Simulation summary

HSE06 on r2SCAN+rVV10 geometries gives HfO2 in the orthorhombic Pbcn structure with 3.12% Sr and 6.25% Ta substitution on the cation sublattice (zero external stress, random alloy modelled by one Hf29Ta2SrO64 SQS) (remark: not checked against measurements) a total energy relative to the ferroelectric orthorhombic phase (Pca21) of -9.1 meV per formula unit.
HSE06 gives Al on Si's site next to a vacancy of C in 3C-SiC (space group F-43m) (3C polytype, charge 0, spin 1/2, about Cs symmetry, nucleus: Si with 4 C at 1.88 to 1.90 Å, 3.04 Å from the atom with the most spin) (remark: the isotropic part lacks core polarization) a ²⁹Si A-tensor principal component of least magnitude of -16.1 MHz, an intermediate-magnitude principal value of the ²⁹Si hyperfine tensor of -16.5 MHz and a silicon-29 hyperfine interaction along the principal axis of strongest coupling of -21.4 MHz.
HSE06-D3(BJ)//r2SCAN+rVV10 gives the etch step ClF3(g) → ClF (near the surface, with no covalent bond to it) + 2 F (each on 1 Ti), with the surface's O-O formed, and Ti-O parted (ClF3 breaking its Cl-F bond) on adsorbate-free anatase TiO2(001) (in-plane supercell area: 1.28 nm2) (remark: not checked against measurements; other bonds change too; the surface is metastable, as it has a lower form) an E(product) − E(separated reactants) of -3.42 eV.
HSE06 on r2SCAN geometries predicts that a Ga atom (with a share of the trapped electrons; neighbours O at 1.89, 1.95 and 1.98 Å; nearest metal Ga at 2.64 Å; 1.38 Å from the defect) at an O vacancy (charge 0; the missing O was bonded to 3 Ga; nearest metals Ga at 1.4 Å, Ga at 1.5 Å, Ga at 2.8 Å, Ga at 3.4 Å and Ga at 3.6 Å) in a-GaZnO (Ga:Zn = 2:1) (remark: such values missed their lab check; a learned potential made the glass; includes a lasting rearrangement of the glass) has a ⁷¹Ga QCC (C_Q) of -23.3 MHz and a quadrupole asymmetry parameter η of 0.69.
ωB97M-V//ωB97X-D3(BJ) gives gaseous V(NtBu)Cl3 (name: (tert-butylimido)trichlorovanadium) a V 3d component of the MO hosting the attached electron after geometry relaxation of the anion of 75 %, a Cl 3p component of the MO hosting the attached electron after geometry relaxation of the anion of 19 % and an RMS radius of the excess-electron orbital in the relaxed anion of 1.3 Å.
HSE06 predicts that iron on the gallium site near the interface of a-Al2O3 on a-InGa3Zn2O8 (within a-InGa3Zn2O8, 0.4 Å beyond interface 1, first shell of 4 O) (remark: one site in one model; the glass itself may hold the carrier; includes a wider rearrangement of the stack; not converged with the cell's size; an unsure charge correction; includes rebonding) has an energy of the vertical +3 → +2 charge transition level measured from the valence band edge of amorphous InGa3Zn2O8 of 2.41 eV, a relaxation energy after the vertical transition from charge +3 to +2 of 1.63 eV and a configuration-coordinate difference ΔQ between the +3 and +2 charge states of 5.0 amu^½ Å.
rev-vdW-DF2 gives the loss of one H atom from adsorbed N(CH3)2 to the Si/Ti-terminated Ti5Si3(0001) surface, leaving CH3NCH2* and H* (remark: this method missed its lab check; the program warned about an electronic state; the saddle has no imaginary mode on a rigid slab; the saddle is mainly another motion than the bond's breaking) an Ea from the adsorbed reactant of 0.78 eV.
rev-vdW-DF2 gives the band of the Si-O stretch of O bonded to Hf and Si (mixed with the Hf-O stretch of O bonded to Hf and Si; one mode per cell) at the reacting site before the step Hf-O-H* + AlMe3 → Hf-O-AlMe2* + CH4 (earlier: HfCl4 binds at O-H and loses Cl as HCl, then H2O replaces the grafted group's Cl with OH, releasing HCl (three times)) on (101)-oriented alpha-cristobalite SiO2 with 4.9 Q3 Si-OH surface sites per nm² (slab model with a cell area of 1.6 nm²) (remark: not checked against measurements) an IR intensity per cell with the field normal to the surface of 410 km/mol.
r2SCAN gives H interstitial in amorphous In-Sn-Zn-O (In:Sn:Zn = 1:1:1) (150-atom model no. 5) (remark: a learned potential made the glass; not checked against measurements; the RPA puts such levels lower in energy) an Ec − E(+1/-1) between the ground-state sites of the two charge states (q = -1: hydride only) of -1.14 eV.
rev-vdW-DF2 gives the band of the N-H stretch of NH bonded to two Si (2 modes per cell) on amorphous Si3N4 with 4.3 F and 4.3 NH per nm² (1.2 nm² cell) (remark: not checked against measurements; one small patch, and a learned potential made the glass) an IR intensity per cell with the field normal to the surface of 30 km/mol.
RPBE//rev-vdW-DF2 gives the reaction RuCl4* → RuCl3* + Cl* on Ru(0001) precovered with 15.7 Zn per nm² (1.02 nm² cell) an Ea from the adsorbed reactant of 0.51 eV, a transition-state energy referenced to the vapour-phase reactant of -1.37 eV and a ΔΔE_TS (covered − clean, each vs. gas phase) of 2.26 eV.
r2SCAN gives Mn at the Σ3(112)[1-10] symmetric tilt GB in fcc Ir (replacing Ir, 5.52 solute atoms per nm²) a min. Mn-Ir interatomic distance, d_min of 2.64 Å, a nearest-neighbor Mn-Mn distance (shortest) of 2.72 Å, a Bader charge qB of the Mn impurity of 0.95 e, an expansion normal to the boundary relative to the clean boundary of -0.05 Å and a Mn solute magnetic moment of 3.51 Bohr magnetons.
RPBE//rev-vdW-DF2 predicts that the reaction SiH4* → SiH3* + H* on Ni-terminated δ-Ni2Si(100) (axes b < a < c) precovered with 2.9 CH2CHCH2 per nm² (1.05 nm² cell) (remark: not checked against measurements; the layer rearranges into a higher form than its reference, and a lower one may exist) has a ΔEr (each adsorbed species calculated separately) of -0.03 eV.
optB86b-vdW on r2SCAN geometries predicts that the Hf_Zr defect in ZrN (space group Fm-3m) (chemical potentials bounded by the elemental phases or spontaneous vacancy formation, competing compounds not considered) (remark: not checked against measurements) has a solution energy of Hf under Zr-rich conditions, relative to bulk Hf of -0.29 eV and a solution energy of Hf under N-rich conditions, relative to bulk Hf of -3.11 eV.
harmonic transition-state theory on r2SCAN+rVV10//rev-vdW-DF2 gives the reaction Cu(dmap)* + H* → Cu* + Hdmap* on Al/Cu-terminated θ-CuAl2(101) (Hdmap: 1-dimethylamino-2-propanol, dmap: 1-dimethylamino-2-propoxide) (remark: the same calculation in rev-vdW-DF2 missed its lab check on barriers; the surface itself rearranges; only an estimate, as no saddle converged) a log10 of the forward rate coefficient in s⁻¹ per surface site at 200 °C, for unit coverages of the reactants of -3.7, a log10 of the forward rate coefficient in s⁻¹ per surface site at 300 °C, for unit coverages of the reactants of -0.6, a log10 of the forward rate coefficient in s⁻¹ per surface site at 400 °C, for unit coverages of the reactants of 1.5 and a common logarithm of the rate constant of the back reaction in s⁻¹ per site, at 300 °C and unit coverages of 8.9.
RPBE on r2SCAN geometries gives the Sn_Ti defect in TiSi (space group Pnma) (chemical potentials bounded by the elemental phases or spontaneous vacancy formation, competing compounds not considered) (remark: not checked against measurements) a solution energy of Sn under Ti-rich conditions, relative to bulk Sn of 4.54 eV and a solution energy of Sn under Si-rich conditions, relative to bulk Sn of 3.06 eV.